Calculated properties

N12-SX predicts that SrGeAs2O8 (space group C2/m) (in the unit cell of BaGeAs2O8) has a theoretical min. direct gap of 5.147 eV. r²SCANh gives GaAl2BN4 (space group I-42m) (-3% biaxial strain in the (001) plane) a theoretical min. direct gap of 4.581 eV.